First-principles data

Q: What does r2SCAN+rVV10 give for GeAsS$_3$F [C2/m, monoclinic]?
A: The formation energy per atom is -0.72 eV/atom.

Task: estimate the r2SCAN result for Ca3MgO [Pm-3m].
Answer: formation energy per atom -1.24 eV/atom

Q: What does r2SCAN give for Ti$_5$Al$_7$ [C2/m, monoclinic]?
A: The formation energy per atom is -0.44 eV/atom.

Task: estimate the r2SCAN result for CaCdHf2O6 [R-3].
Answer: formation energy per atom -3.19 eV/atom

Task: estimate the r2SCAN result for GaTi$_4$Ge$_2$AsO$_{16}$ [Pmma, orthorhombic].
Answer: formation energy per atom -2.50 eV/atom

Task: estimate the r2SCAN+rVV10 result for Sc$_2$Se$_2$S [Fddd, orthorhombic].
Answer: formation energy per atom -2.05 eV/atom

Task: estimate the r2SCAN+U result for MnTi2O6 [C2/m].
Answer: formation energy per atom -2.78 eV/atom

Q: What does r2SCAN+U give for BeV2O6 [P-1]?
A: The formation energy per atom is -2.42 eV/atom.

Q: What does r2SCAN give for ZnIn$_2$Ga$_4$SnN$_8$ [P-4, tetragonal]?
A: The formation energy per atom is -0.32 eV/atom.

Task: estimate the r2SCAN result for NiPt3Si4 [Pmn21].
Answer: formation energy per atom -0.64 eV/atom

Task: estimate the PBEsol result for SrHf$_{20}$S$_{12}$ [P2/m, monoclinic].
Answer: formation energy per atom -1.18 eV/atom

Q: What does r2SCAN give for PdCu3Zn2 [C2/m]?
A: The formation energy per atom is -0.20 eV/atom.

Q: What does r2SCAN+U give for La$_7$Mo$_8$O$_{24}$ [P1, triclinic]?
A: The formation energy per atom is -2.85 eV/atom.

Task: estimate the r2SCAN result for Hf$_6$Ni$_7$Ga$_{16}$ [Fm-3m, cubic].
Answer: formation energy per atom -0.49 eV/atom

Task: estimate the r2SCAN+rVV10 result for Pb2Sc5Zr2N6 [I4/mmm].
Answer: formation energy per atom -1.69 eV/atom

Q: What does r2SCAN+U give for barium nickel trioxide [Pnma, orthorhombic]?
A: The formation energy per atom is -1.88 eV/atom.